When BeAl2SiAs4 (Pc) is calculated with DD-r2SCANH with spin-orbit coupling, the Eg^dir − Eg (DD-r2SCANH) is 0.22 eV.
We ran HSE on Ba6Ti3Te2O18 (R-3m) and found that its theoretical energy gap is 3.38 eV.